Computed values

BaFe2Se4 (101) surface (I4/m), 4.3 Å thick
functional: GGA-PBEsol
remark: not the ground state; doubtful
DOS within ~0.2 eV of EF: 1.168 states/eV per atom

HfZrTi2N4 (R-3m)
functional: TM
DOS within ~0.2 eV of EF: 0.392 states/eV per atom

α-VIr
functional: r²SCAN+SOC
DOS within ~0.2 eV of EF: 0.531 states/eV per atom
Fermi velocity averaged over the Fermi surface: 2.933 10⁵ m/s

YFeGe2 (11-20) surface (R-3m), 4.0 Å thick
functional: r²SCAN
remark: not the ground state
DOS within ~0.2 eV of EF: 0.581 states/eV per atom
spin polarisation near the Fermi level: -52.98 %
largest single-site spin moment (m_max): 2.849 Bohr magnetons

YNi4As2 (001) surface (P42/mnm), 5.6 Å thick
functional: SOGGA
DOS within ~0.2 eV of EF: 0.949 states/eV per atom

BaMg2AgSi (100) surface (I4mm), 6.8 Å thick
functional: r²SCAN+SOC
DOS within ~0.2 eV of EF: 0.602 states/eV per atom

HfTaSi (100) surface (P4/nmm), 11.3 Å thick
functional: WC
DOS within ~0.2 eV of EF: 0.724 states/eV per atom

YRh2Zn2 (P4/mbm)
functional: r²SCAN
DOS within ~0.2 eV of EF: 0.294 states/eV per atom